First-principles data

BaCd2F8Sr (#8)
functional: DFT (PBEsol)
formation energy: -3.0 eV per atom

Al3Ir2Lu (#191)
functional: MACE-MPA-0 (machine-learned potential)
formation energy: -0.8 eV per atom

InTaTe4 (P2/c)
functional: r2SCAN meta-GGA
formation energy: -0.2 eV per atom

CaSSeZn (#115)
functional: DFT (PBEsol)
formation energy: -1.2 eV per atom

CoCrSiV (#216)
functional: SevenNet-0 (machine-learned potential)
formation energy: -0.4 eV per atom

Ag2F4InK (#6)
functional: r2SCAN meta-GGA
formation energy: -1.9 eV per atom

Ca2O6ScTa (#148)
functional: r²SCAN+D3(BJ)-ATM
formation energy: -3.5 eV per atom

Cd3HgSe2STe (Cm)
functional: PET-MAD-S 1.6 (machine-learned potential)
formation energy: -0.6 eV per atom

AlCsH6LiRb (#156)
functional: mBEEF
formation energy: -0.4 eV per atom

Al7P6Sb (#160)
functional: DFT (PBEsol)
formation energy: -0.5 eV per atom

HgCd3O4 (Pmmm)
functional: r2SCAN meta-GGA
formation energy: -1.0 eV per atom

CaFeOS (#4)
functional: r2SCAN meta-GGA
formation energy: -1.9 eV per atom